DFT results

Crystal; Space group; Functional; Formation energy [eV/atom]
tetragonal BaGa₂Po₄; I422; r2SCAN+rVV10; -0.70